Computed values

Calculations on In4Te3 (tetraindium tritelluride) (R-3m) with r2SCAN+D4 (remark: doubtful) yield an electronic DOS in a window of about ±0.4 eV centered on the Fermi energy of 0.425 states/eV per atom.
With RPBE, we obtain for WSnS4 (Imma) an electronic DOS in a window of about ±0.4 eV centered on the Fermi energy of 0.367 states/eV per atom.
With MS2, we obtain for Ru9Hg3B2C (P-3m1) an electronic DOS in a window of about ±0.4 eV centered on the Fermi energy of 0.711 states/eV per atom, a spin polarisation near the Fermi level of -1.96 % and a maximum spin magnetic moment on a single atom of 0.600 μB.
Calculations on a phosphorus-for-germanium substitution (site 8 of 9) in ordered Sn0.1Ge0.9 (Cm) (1 out of 27) with GFN1-xTB (tight binding) yield an electronic DOS in a window of about ±0.4 eV centered on the Fermi energy of 0.147 states/eV per atom.